Calculated properties

PBEsol run on Pb2HfTiO6 in P4mm (remark: doubtful: it includes the strain energy of another functional's geometry) finished: E_form = -2.5 eV/atom
revPBE run on SrFBr in P6_3/mmc finished: min. optical phonon freq. at Γ (imag. as negative) = 58.82 1/cm